clean NiAl(110) slab, Cl atom (bonded to Al and 2 Ni of the surface) of reacted GaCl3 (split into Cl2Ga (on Al and Ni) and Cl (on Al and Ni)), coverage 1.08 per nm² / r2SCAN ΔSCF on r2SCAN+rVV10 geometries (remark: its lab check passed, but had no case like this; other products may be lower) / binding energy of the Cl 2p3/2 photoemission line (zero at the Fermi level, calibrated using one measured line) 198.90 eV
Si dangling bond (three O back bonds) near the SiO2/Si(001) interface (model 3), 3.6 Å into the amorphous SiO2 from interface 2, total charge 0, reaction: Si• + NH3 → Si-NH2 + H / r²SCAN (remark: one path at one site in one model; the bonds that change differ from those named; not checked against measurements) / ETS relative to neutral DB + NH3(g) 0.06 eV
lone rhodium adatom at a B step on Rh(111) whose edge has tin in every second site / transition-state theory on PBEsol (remark: the same calculation in r2SCAN+rVV10 missed its lab check on barriers; the adatom is metastable, as it's lower once it enters or rearranges the surface; the added element's arrangement is assumed) / jump rate per path parallel to the step at its foot, 25 °C 7.0 s⁻¹ / jump rate per path parallel to the step at its foot, 100 °C 1400 s⁻¹ / jump rate per path parallel to the step at its foot, 250 °C 570000 s⁻¹ / jump rate per path parallel to the step at its foot, 400 °C 1.6e+07 s⁻¹
t-O2Zr, interstitial Mn / HSE (remark: a lower state may be missing; less sure for a partly filled d or f shell; a charge may not be stable; an unsure finite-size correction; the carriers may be the host's own; the host's gap may be too narrow; this method missed its lab check) / transition level (7+/6+) above Ev 0.20 eV / transition level (7+/6+) below Ec 5.54 eV
amorphous In-Ga-Zn oxide (In:Ga:Zn = 1:2:1), In atom (bonded to 6 O at 2.06 to 2.47 Å), defect-free, quenched sample 3 / r²SCAN (remark: such values missed their lab check, which had only other elements; a learned potential made the glass) / ¹¹⁵In NMR quadrupolar coupling parameter C_Q 268 MHz / η (EFG) 0.88
rutile O2Ti (P4_2/mnm), O vacancy, charge 0, spin 1, about C1 symmetry, nucleus: O with 3 Ti at 1.87 to 2.00 Å, 4.04 Å from the atom with the most spin / r2SCAN on HSE06 geometries / spin-up minus spin-down electron count in the atom's Voronoi cell 0.011 electrons
Gd-substituted rutile TiO2 with interstitial hydrogen (8-f.u. supercell, 1 Gd_Ti, 1 H_i), lowest arrangement found, stress-free, space group P1, the ideal rutile cell's axes a ≤ b, single domain at 0 K and fixed strain / r2SCAN+rVV10 with PBEsol's Born charges and ε∞ (remark: this method missed its lab check; the cell is polar, so this may be a frozen ferroelectric's response; undoped rutile TiO2 comes out much too soft) / secant permittivity along c between ±1 MV/cm 66.6 / induced polarization at 1 MV/cm in the stiffer direction along the c axis 5.66 μC cm⁻² / dielectric energy density at 1 MV/cm along the stiffer of the ±c directions 2.78 J/cm³ / P_ind (1 MV/cm, c axis, softer polarity) 5.95 μC cm⁻² / Wst at 1 MV/cm (field along the softer of ±c) 3.00 J/cm³
a-InGaO (In:Ga = 3:1), O atom (bonded to 3 In at 2.05 to 2.08 Å), defect-free, quenched sample 3 / r²SCAN (remark: such values missed their lab check; a learned potential made the glass) / electric quadrupole coupling constant C_Q of the O-17 nucleus 5.15 MHz / η (EFG) 0.60
amorphous Al2O3 surface at a coverage of 7.2 OH per nm², surface O atom (bonded to H and Al, and to Si of the adsorbate; 0.5 Å below the adsorbate-free surface's top heavy atom) beside intact adsorbed SiBr4, coverage 0.90 per nm² / HSE06 ΔSCF on r2SCAN+rVV10 geometries (remark: its lab check passed, but had no case like this; one small patch, and a learned potential made the glass; the surface is metastable, as it has a lower form; at best metastable, as a reacted form is lower) / EB(O 1s) (adsorbate-free surface E_vac = 0, calibrated to one experimental line) 538.30 eV / O 1s binding energy shift relative to the substrate peak 2.30 eV
amorphous Si3N4 with 4.3 NH2 and 4.3 NH per nm², reaction N-H* + HfCl4 → N-HfCl3* + HCl at a full inhibitor layer of benzenethiol (bound by PhSH + NH2* → C6H5S* + NH3; 3.4 per nm²), less one molecule per cell,, 1.16 nm² cell, gas at 10 Pa / transition-state theory on r2SCAN+rVV10 (remark: not checked against measurements; its edge-sharing tetrahedra may be unusually reactive; one patch of a glass that a learned potential made; the slab has a lower form; with estimated vibrations) / Arrhenius activation energy Ea with the adsorbed state as initial state, T = 250 °C 1.52 eV / log10 of the prefactor of the reaction from the adsorbed state in s⁻¹ at 250 °C 13.1 / log10 k_fwd (k_fwd in s⁻¹, adsorbed reactant) at 250 °C -1.5 / log10(k_rev/s⁻¹) at 250 °C 7.2 / Arrhenius activation energy for product desorption into the gas phase at 250 °C 0.40 eV / log10(A_des / s⁻¹) for the gaseous product at 250 °C 15.8
a-HfO2 with a surface OH coverage of 6.7 per nm², reaction O-H* + HfCp2Cl2 → O-Hf(C5H5)2Cl* + HCl (HfCp2Cl2 = dichlorobis(cyclopentadienyl)hafnium), 1.19 nm² cell, gas at 10 Pa / transition-state theory on HSE06-D3(BJ)//r2SCAN+rVV10 (remark: not checked against measurements; one patch of a glass that a learned potential made) / Arrhenius activation energy for product desorption into the gas phase at 250 °C 0.46 eV / decadic logarithm of the rate constant for release of the gaseous product from the surface in s⁻¹ at 250 °C 10.6
the reaction CCCHCHCC* → CCCHCCC* + H* on Al/Ir-terminated IrAl(110) / rev-vdW-DF2 (remark: this method missed its lab check; a much lower path may exist) / activation energy from the adsorbed reactant 2.06 eV